a-Al2O3-coated a-InGaZnO4, added Cl atom (bonded to 1 Ga at 2.41 Å and 1 Zn at 2.46 Å with an angle of 142°; 0.6 Å into the amorphous InGaZnO4 from the interface) at an O vacancy with added 2 Cl (charge 0; 0.9 Å into the amorphous InGaZnO4 from the interface) in a stack / DFT-HSE06 (remark: one small model of the interface; includes a wider rearrangement of the stack) / chlorine partial atomic charge (IAO scheme, ground state) -0.31 e